DFT results

DFT (PBE) gives TiWTa2Ge4Si4 (space group C222) (remark: doubtful: it includes the strain energy of another functional's geometry) a formation energy from the elements of -0.25 eV/atom.
DFT-LDA gives GaAl7 (space group R-3m) an a-axis length of 2.749 Å, a lattice constant c of 59.23 Å, a density ρ of 3.324 g/cc, a ⟨dNN⟩ of 2.749 Å and a mean bond length at the Ga site for 12-fold coordination of 2.869 Å.